When a surface Co atom (bonded to 9 Co, and to 2 C and Ru of the adsorbate; 0.1 Å above the adsorbate-free surface's top heavy atom) beside intact adsorbed tricarbonyl(1,3-cyclohexadiene)ruthenium on clean Co(0001) (surface coverage 1.19 nm⁻²) is calculated with PBEsol ΔSCF on r²SCAN+rVV10 geometries (remark: its lab check passed, but had no case like this; its calibration, in a metal, may not carry over; about the mean of a spin-split line), the BE(Co 2p3/2) relative to the Fermi edge with single-line experimental calibration is 778.31 eV.
When an O vacancy with 2 N in place of 2 O beside it near the interface of amorphous HfO2 on amorphous In3GaZn2O8 (0.5 Å into the amorphous In3GaZn2O8 from interface 1) is calculated with HISS (remark: one site in one model; shallow levels aren't counted; involves a charge at which two N have bonded as N2 or its anion; the defect moves or rebonds away from this site), the stable charge state at the VBM of amorphous In3GaZn2O8 is 6 e.
When AlHCl2 surface species on a NiAl(100) slab with aluminum termination is calculated with rev-vdW-DF2 (remark: this method missed its lab check on binding energies), the harmonic ΔG_ads at 200 °C, 10 Pa is -1.29 eV, the harmonic ΔG_ads at 300 °C, 10 Pa is -1.03 eV and the harmonic ΔG_ads at 400 °C, 10 Pa is -0.78 eV.
When the recoil ejection of HfF from the surface of (-111) surface of monoclinic HfO2, originally clean, then dosed with 0.8 HF per nm² (whole-group outward normal kick of HfF (shared ligands counted), surface bonds 6 Hf-O + 1 F-Hf, Hf depth 1.71 Å below the highest atom, 1.31 nm² cell at 0 K) is calculated with r²SCAN molecular dynamics (remark: not checked against measurements), the residual outward E_trans of escaped HfFO(OH) (est., E_recoil = 24.39 eV) is 4.66 eV and the residual outward E_trans of escaped HfFO(OH) (est., E_recoil = 31.9 eV) is 8.78 eV.
When a bilayer of α-In2Se3-type In2S3 (fourfold side down) on α-In2Se3-type In2S3 (fourfold side up) in AcBbA AbBcA stacking (under 8 GPa of vertical compressive stress, atomic planes lettered upward, capitals mark anions) is calculated with rev-vdW-DF2 (remark: not checked against measurements; a layer's own planes slip at some shifts, so it may keep its form only by symmetry), the energy (enthalpy) relative to AcBbA BcCaB stacking is 576.74 meV per unit cell and the interlayer spacing d (between the facing atomic planes) is 3.072 angstrom.
We ran TASK on V_O near the interface of SiO2 on Si0.75Ge0.25(001), Si0.75Ge0.25 lattice-matched in plane to Si (d = 0.4 Å from interface 1 into a-SiO2, local coordination 2 × Si) (remark: one site in one model; shallow levels aren't counted) and found that its charge state with the lowest formation energy at every Fermi level in the Si0.75Ge0.25 gap is 0.00 e.
When a (001)-oriented CaTiO3/CaZrO3 perovskite superlattice (repeating sequence of 1 then 1 cation planes, unstressed cell) is calculated with DFT-LDA (remark: not checked against measurements), the total energy minus the combined energy of 0.5 CaTiO3 and 0.5 CaZrO3, each in the perovskite structure is 76.8 meV per formula unit.
When SiF2CH3(ads) → CH3(ads) + SiF2(ads) on mixed-terminated (Co/Si) CoSi2(110) is calculated with optB88-vdW//rev-vdW-DF2 (remark: not checked against measurements), the ΔE of reaction with adsorbates at infinite separation is 0.29 eV.
We ran ωB97X-D3(BJ) on the reaction of Ni(tmeda)Cl2 with NH2 in the gas phase to form Ni(CH3N(CH2)CH2CH2N(CH3)CH3)Cl2 + NH3 (tmeda: tetramethylethylenediamine) (remark: spin-contaminated) and found that its Hirshfeld atomic charge of nickel in product 1 is 0.20 e.
When a freestanding rutile-type TiO2 (P42/mnm) nanosheet with (110) faces and a thickness of 6 cation layers (2×1 cell, bare, 2 Sm_Ti + 1 V_O per 38 Å² cell, dopants in the second cation layer) is calculated with one-shot HSE06 on r²SCAN+rVV10 orbitals and geometries (remark: not checked against measurements; one-shot gaps come out too wide in this compound; the k-mesh can miss a band edge; 4f levels left out), the depth of the conduction band minimum below the vacuum level of the face near the dopants is 4.64 eV, the EA (far face) is 4.36 eV and the computed Eg (counting any surface states) is 4.03 eV.
We ran HSE06 hybrid DFT on a substitutional fluorine impurity (F_O) in amorphous InGaZnO4 (threefold O site in the pristine host, with Ga at 1.83 Å and Zn at 1.93 and 1.96 Å) (remark: a learned potential made the glass; not checked against measurements; one site in one model; includes a lasting rearrangement of the glass) and found that its Fermi level, counted upwards from the conduction band minimum, at which the ion takes two electrons and parts into a neutral O vacancy and a distant ion (charge +1) is 0.76 eV.
We ran r2SCAN meta-GGA on Hf_Y-Hf_Y in C-type yttrium oxide (charge 0, on the Y site with 6 O at 2.25 to 2.33 Å, atom: Hf with 5 O at 2.06 to 2.34 Å, part of the defect) and found that its ground-state Bader charge of Hf is 1.73 e.
We ran r²SCAN-D4/SMD//B3LYP-D4 on the aqueous oxidation of the Ge-Ge bond of Ge(OGeH3)(GeH3)2-GeH3 (a cluster model of germanium under its native oxide) by H2O2 (concerted oxidation with 3 additional explicit waters, etchant concentration 1 mol L⁻¹) (remark: this method missed its lab check) and found that its relative Gibbs energy of the pre-reactive complex (25 °C, separated reactants as zero) is 14.6 kJ/mol, its GTS − G_reactants (separated reactants) for making 2 Ge-O bonds and breaking Ge-Ge and O-O, at 25 °C is 109.5 kJ/mol and its free energy of the product complex with respect to the isolated reactants at 25 °C is -345.9 kJ/mol.
We ran r²SCAN+rVV10 on the removal of one surface atom as SiCl4(g) on SiO2(0001) α-quartz slab, initially clean with siloxane termination, following replacement of oxygen by chlorine (3.5 O nm⁻², 2 Cl for each) (1.44 nm² surface cell) (remark: not checked against measurements; a rebuilt layer, which a real surface needn't reach; an upper bound) and found that its energy required for removal at the least strongly held site found, any ligands being taken from the surface is 6.56 eV.
We ran binary-encounter-Bethe (BEB) theory on G0W0 levels//ωB97X-D3(BJ) on gaseous IrOBr3 (name: tribromooxoiridium) (remark: not checked against measurements) and found that its total electron ionization cross section at 70 eV is 19.4 Å², its total electron ionization cross section at 100 eV is 18.6 Å², its total electron ionization cross section at 200 eV is 14.5 Å², its total electron ionization cross section at 500 eV is 8.41 Å² and its total electron ionization cross section at 1000 eV is 5.07 Å².
When a Ni atom (bonded to 3 C, and to 4 Mo of the surface) of intact adsorbed NiCp2 on bare Mo(110) (coverage 0.89 per nm²) is calculated with RPBE ΔSCF on r²SCAN+rVV10 geometries (remark: its lab check passed, but had no case like this; partly dissociated, with a bond stretched by over 18%; its calibration, in a metal, may not carry over; at best metastable, as a reacted form is lower; less sure for a transition metal in a compound), the BE(Ni 2p3/2) relative to the Fermi edge with single-line experimental calibration is 852.76 eV.
When a gain peak (mostly the symmetric C-H stretch of CH3 bonded to C) in the infrared difference spectrum (after less before, reacting groups only, field normal to the surface, 20 cm-1 line width) of the step O-H* + Si(nPr)Cl3 → O-Si(nPr)Cl2* + HCl on hydroxylated α-Al2O3(0001) with a bridging OH density of 15.3 nm⁻² (cell area 1.4 nm²) is calculated with r²SCAN+rVV10 (remark: not checked against measurements; the product may have lower forms), the increase in IIR per cell, reported as one line of the same peak amplitude is 1.7 km/mol.
When Sc_Si-Be_Si in 4H-silicon carbide (4H phase, q = -1, Si lattice site with 4 Si–C distances of 1.88–1.89 Å) is calculated with r2SCAN meta-GGA (remark: HSE06 may give another structure), the Bader partial charge q on one carbon atom lying 3.4 Å from the defect center is -2.68 e, the Bader partial charge q on one silicon atom lying 3.5 Å from the defect center is 2.73 e, the Bader partial charge q on one carbon atom lying 3.5 Å from the defect center is -2.62 e, the Bader partial charge q on one silicon atom lying 3.9 Å from the defect center is 2.74 e and the Bader partial charge q on one silicon atom lying 4.0 Å from the defect center is 2.73 e.
We ran PBE0-D3(BJ)//ωB97X-D3(BJ) on the gas-phase oxidative addition of SiH2Cl2 to RhH(PF3)3 to form RhH(SiH2Cl)Cl(PF3)3 (remark: the same calculation in ωB97M-V missed its lab check on activation energies) and found that its H(TS) − H(separated reactants) at 298 K on the singlet (S = 0) surface is 19.9 kJ/mol.
When As_Ge-As_Ge in rutile germanium dioxide (space group P42/mnm, no. 136) (charge +1, spin 1/2, about C2v symmetry, nucleus: O with 2 As at 1.81 to 2.01 Å and 1 Ge at 1.95 Å, 2.01 Å from the atom with the most spin, mean of 2 alike) is calculated with PBEsol on HSE06 geometries (remark: this charge is never the stable one), the a_iso(¹⁷O) is -103 MHz, the anisotropic ¹⁷O hyperfine coupling constant b (A∥ = a + 2b) is -11.4 MHz, the quadrupolar coupling constant χ of oxygen-17 is 8.88 MHz and the local spin population from Voronoi analysis is 0.077 electrons.
When Os on Ti's site in tetragonal SrTiO3 (space group I4/mcm) (charge -1, spin 1/2, about C4h symmetry, nucleus: O with 1 Ti at 1.90 Å, 1 Os at 1.99 Å and 2 Sr at 2.70 Å, 1.99 Å from the atom with the most spin, mean of 4 alike) is calculated with r²SCAN on HSE06 geometries (remark: some of the distortion may be the host's own; in a test radical the isotropic part was over 25% off the all-electron value), the a_iso(¹⁷O) is -6.53 MHz and the anisotropic ¹⁷O hyperfine coupling constant b (A∥ = a + 2b) is -7.11 MHz.
When the recoil ejection of Cl from the surface of dimerized Si0.5Ge0.5(100) (2×1) precovered with one H per dimer atom and loaded with an additional 3.3 HCl per nm² (Cl knocked outward at 0° to the surface normal, no atom higher, 1 Cl-Si bond to the substrate, 1.22 nm² supercell at 0 K) is calculated with PBEsol on r²SCAN geometries (remark: not checked against measurements), the energy to remove a neutral Cl atom to infinity without relaxation is 4.69 eV.
We ran r2SCAN meta-GGA on an In atom (with a share of the trapped electrons; neighbours O at 2.13, 2.17, 2.23 and 2.39 Å; nearest metal Zn at 3.05 Å; 1.87 Å from the defect) at an O vacancy (charge 0; the missing O was bonded to 3 In; nearest metals In at 1.9 Å, In at 1.9 Å, In at 2.3 Å, Zn at 3.5 Å and Zn at 3.5 Å) in amorphous In-Ga-Zn oxide (In:Ga:Zn = 3:1:2) (remark: not checked against measurements; a learned potential made the glass; with the core hole its sign may differ) and found that its initial-state In 1s binding energy relative to the average for indium in the defect-free film is 0.54 eV and its initial-state In 1s core-level binding energy shift relative to the same atom in the defect-free structure is 0.40 eV.
When an O atom (bonded to 2 In and 2 Zn; 3.16 Å from the defect) at an O vacancy with one H 2.4 Å away (charge -1; as H on metal; the missing O was bonded to 2 In and 2 Zn; the metals nearest to the vacant site are In at 1.8 Å, Zn at 2.2 Å, In at 2.4 Å, Zn at 2.4 Å and Zn at 3.5 Å) in amorphous In-Zn oxide (In:Zn = 1:2) is calculated with LAK on r²SCAN geometries (remark: such values missed their lab check; a learned potential made the glass; it may ionize in a larger cell; metals trap two of the electrons, and in HSE06 such forms are almost never as stable as charge +1), the ¹⁷O quadrupole coupling C_Q (eQV_zz/h) is 1.01 MHz.